Calculated properties

At the optB88-vdW level, TiAl₃N₄(100) (I4/mmm) (thickness t = 6.2 Å) shows a D(E) averaged from about 0.2 eV below to about 0.2 eV above EF of 0.410 states/eV per atom.